First-principles data

formula & system & theory & remark & E$_{seg}$(9→4), inter-row site, negative = favourable [eV] & layer-9-to-layer-4 segregation energy, beneath-dimer-row position, negative values favour segregation [eV] & E(layer 6) − E(layer 9) [eV] \\
\hline
adsorbate-free P-terminated Si(001) surface with 2×1 periodicity & neutral N atom on Si's site, surface supercell of 2.36 nm² & HSE06-D3(BJ)//r²SCAN+rVV10 & r2SCAN+rVV10 missed its lab check; includes a rearrangement of the surface & 0.38 & -0.44 & 0.04 \\